{"compound": "W3S4Se2", "space_group": "#156", "method": "RPA@r²SCAN", "energy of formation [eV/atom]": -0.84}
{"compound": "Li5PS4Cl2", "space_group": "Amm2", "method": "PBEsol", "energy of formation [eV/atom]": -1.26}